Computed values

Cu1 Ga1 Hf2 [Amm2] | r2SCAN meta-GGA | absorption of a small sphere in water (400 to 700 nm) 21 μm²/μm³ | absorption of a small sphere in water (700 to 1350 nm) 6.6 μm²/μm³